* Ba₅Zr₅Ge₂S₁₉ in C2/m, monoclinic: r2SCAN+rVV10 mass density 4.17 g cm⁻³, decomposition energy (negative if stable) 27 meV/atom, energy of cohesion 5.27 eV per atom
* CaMg₂Au in Cmcm, orthorhombic: r²SCAN mass density 4.96 g cm⁻³, decomposition energy (negative if stable) -8 meV/atom, energy of cohesion 2.76 eV per atom, DOS at E_F 0.45 per eV per atom
* CsSrBiO₃ in P3, trigonal, temperature: 300: Boltzmann equation in PET-MAD, on a structure that the potential relaxed and DFT didn't coherence fraction κ_C/κ_L at 300 K (MLIP, BTE) 16 %, relative contribution of four-phonon processes to the scattering of heat-carrying modes at 300 K, from the Boltzmann transport equation with a machine-learned potential 10 %, phonon MFP at 50% of cumulative κ_L at 300 K from the Boltzmann transport equation with an MLIP 18.5 nm
* BaSiH in Cmcm, orthorhombic: r²SCAN cell volume per atom 24 Å^3/atom